Calculated properties

We ran r2SCAN+rVV10 on GaHCl₂ (space group C2/c, monoclinic) and found that its theoretical bandgap is 5.27 eV. We ran hybrid DFT (HSE06) on Zn₂CuAsO₆ (space group C2/c, monoclinic) and found that its theoretical bandgap is 2.35 eV. We ran hybrid DFT (HSE06) on La2Pd2SbAs (space group P-6m2) and found that its theoretical bandgap is 0.00 eV. We ran DFT (r2SCAN) on Zr₂AuS₄ (space group Fd3̄m, cubic) and found that its theoretical bandgap is 0.00 eV. When PuGaSrO₅ (space group C2/c, monoclinic) is calculated with DFT (r2SCAN), the theoretical bandgap is 1.11 eV. We ran hybrid DFT (HSE06) on GdHICl (space group P3̄m1, trigonal) and found that its theoretical bandgap is 4.29 eV. We ran hybrid DFT (HSE06) on Li₆YB₃O₉ (space group P2₁/c, monoclinic) and found that its theoretical bandgap is 6.59 eV. When Pb4PuTe5 (space group I4/mmm) is calculated with hybrid DFT (HSE06), the theoretical bandgap is 0.00 eV.